[DFT (PBEsol)] SnPtO₄ [I4₁md]: average volume per atom = 11.5 Å^3/atom
[DFT-LDA] C₆H₁₁NSe₅ [P1] (remark: doubtful: it includes the strain energy of another functional's geometry): ΔH_f = 0.01 eV atom⁻¹